Calculated properties

| formula | space group | system | method | remark | result |
|---|---|---|---|---|---|
| Si-C cleavage by HF<sub>2</sub>⁻(aq) in Si(OH)<sub>3</sub>-CH(SiH<sub>3</sub>)<sub>2</sub> (cluster model for SiC or SiCO) | - | 3 extra explicit H2O, [etchant] = 1 M, associative pathway | ωB97M-V/C-PCM//B3LYP-D4 | this method missed its lab check; the change with temperature is unreliable | log10(k<sub>Eyring</sub>/s⁻¹) per bond at 80 °C with 1 mol/L etchant -6.0 |
| clean W(110) | - | inhibitor layer of FC6H4NH2 (bound by FC6H4NH2 → C6H5NF* + ½ H2), A = 1.48 nm², θ = 0.7 molecules nm⁻² | r2SCAN+rVV10 | - | ⟨d(N–W)⟩ for bonds to the surface 2.22 Å; ⟨d(C–W)⟩ for bonds to the surface 2.37 Å; average Bader partial charge of the largest surface-bound fragment of a molecule -1.73 e; change in the cell's dipole moment from the uninhibited surface (positive if its positive end points outward) 0.42 e Å |
| OsSi | Pm-3m, no. 221 | interstitial N atom | LAK + defect scattering theory | not checked against measurements; spin-orbit coupling would change it | residual resistivity per atomic percent in the dilute limit 18.6 μΩ cm per at.% |
| (-111) surface of monoclinic ZrO<sub>2</sub>, bare at first, after ligand exchange of 0.8 O per nm² at a ratio of 2 Cl per O | - | surface area of 1.33 nm² per cell | r2SCAN+rVV10 | - | number of severed backbonds in the slab cell 0.0 |
| P21/c-HfO<sub>2</sub> | - | epitaxial constraint: polar phase (101), biaxial strain 0%, orientation chosen by lowest energy for this phase | r2SCAN+rVV10 | the monoclinic phase is strongly distorted | density ρ 9.873 g cm⁻³; effective polar optical phonon frequency 81 1/cm |
| Si–O bond cleavage in Si(OH)<sub>3</sub>-OB(OH)<sub>3</sub>⁻ (borosilicate glass cluster model) by HF in aqueous solution | - | 3 extra explicit H2O, [etchant] = 1 M, associative pathway | B3LYP-D4/C-PCM | this method missed its lab check | Gibbs free energy increase at 25 °C between the two points that define the ωB97M-V barrier 78.2 kJ/mol |
| gas-phase dissociation AlCl3(NHMe2)⁻ → AlCl2(NHMe2) + Cl⁻ | - | - | ωB97M-V//ωB97X-D3(BJ) | not checked against measurements; the ion is at best metastable; a dipole-bound anion wouldn't show in this basis | dissociation energy D_0 1.56 eV |
| amorphous Al2O3 with 7.2 OH per nm² | - | reaction [C4H9O3P]H* + Ru(EtCp)2 → [C4H9O3P]Ru(EtCp)* + EtCpH (Ru(EtCp)2 = bis(ethylcyclopentadienyl)ruthenium) at a full inhibitor layer of butylphosphonic acid (bound by BuPO3H2 + OH* → PC4H10O3* + H2O; 5.4 per nm²), less one molecule per cell,, 1.11 nm² cell | r2SCAN+rVV10 | not checked against measurements; one patch of a glass that a learned potential made; the reference layer relaxed to a lower form; the slab has a lower form | saddle-point energy relative to the isolated reactants 1.53 eV; activation barrier from the adsorbed state 2.38 eV; energy change of reaction from isolated reactants to adsorbed products 0.75 eV; ΔE<sub>rxn</sub> (separated reactants → separated products) 1.41 eV |
| InGaZnO<sub>4</sub> quenched into the amorphous state at 270 K ps⁻¹ | - | Ga atom (bonded to 5 O; 3.59 Å from the defect) at interstitial H (charge -1; as H on metal; nearest metals Ga at 1.7 Å, In at 2.3 Å, Ga at 2.5 Å, Ga at 2.6 Å and Zn at 3.1 Å) | LAK on r2SCAN geometries | such values missed their lab check; a learned potential made the glass; usually not the lowest form at this charge | C_Q (e²qQ/h) of ⁷¹Ga 15.5 MHz |
| amorphous In-Ga-Zn oxide (In:Ga:Zn = 1:1:4) | - | Zn atom (bonded to 4 O; 3.08 Å from the defect) at an O vacancy holding two H (charge 0; as two H on metals; the missing O was bonded to 4 Zn; nearest metals Zn at 1.9 Å, Zn at 2.0 Å, Zn at 2.1 Å, Zn at 2.1 Å and Zn at 3.7 Å) | HSE06 on r2SCAN geometries | such values missed their lab check; a learned potential made the glass; includes a lasting rearrangement of the glass | ⁶⁷Zn quadrupolar coupling constant C_Q 14.8 MHz |
| the gas-phase reaction HfCp(NMe2)3 + HF → HfCpF(NMe2)2 + HNMe2 | - | - | ωB97M-V//PBE0-D3(BJ) | not checked against measurements | enthalpy change of the reaction at 298 K -116.4 kJ/mol; reaction Gibbs free energy at 298 K and 1 bar -126 kJ/mol; reaction Gibbs free energy at 500 K and 1 bar -133 kJ/mol; reaction Gibbs free energy at 700 K and 1 bar -140 kJ/mol |
| B on Ta's site in amorphous TaN | - | mean over sites | r2SCAN meta-GGA | a learned potential made the glass | net Bader charge of B 1.90 e; Bader atomic volume of B 3.3 Å^3; magnetic moment on B 0.0 μB; distance between B and the closest atom 1.45 Å |
| cleavage of the Si–N bond by aqueous OH⁻ in the Si(OH)<sub>3</sub>-NHSi(CH<sub>3</sub>)<sub>3</sub> cluster model of SiCN | - | 3 additional explicit H₂O, etchant at 1 mol L⁻¹, alternative pathway (associative) rather than the lowest found | PBE0-D3(BJ)/SMD//B3LYP-D4 | this method missed its lab check; ωB97M-V's Si-N barriers are far below those from measured etch rates | maximum Gibbs energy rise from the reactants or any minimum to a later transition state at 25 °C 62.1 kJ/mol |
| atomic O coadsorbed with 3.6 preadsorbed Br atoms per nm² on Mo(110) | - | in-plane cell area 1.12 nm² | r2SCAN+rVV10//rev-vdW-DF2 | the same calculation in rev-vdW-DF2 missed its lab check on clean surfaces | ΔE<sub>f</sub> [H<sub>2</sub>O(g)/H<sub>2</sub>(g) reference] -1.82 eV; shift in adsorption energy vs. the clean surface (positive if weaker) 0.09 eV |
| Sc-doped layered hexagonal AlN (41.7% of cation sites, layers held flat) | - | epitaxial constraint: wurtzite-phase (0001), biaxial strain +1%, single quasirandom configuration, Al<sub>28</sub>Sc<sub>20</sub>N<sub>48</sub> | GGA-PBEsol | the same calculation in HSE06 missed its lab check | theoretical band gap (counting any defect levels) 1.14 eV |
| tetragonal (P42/nmc) Hf0.5Zr0.5O2 with Y on 12.5% of the cation sites, Ge on 6.25% of the cation sites and compensating vacancies on 3.12% of the O sites | - | stress-free, one quasi-random Hf13Zr13Y4Ge2O62 cell | HSE06 hybrid DFT | not checked against measurements; the tetragonal cell is distorted, and is tetragonal only on average | theoretical band gap (counting any defect levels) 5.54 eV |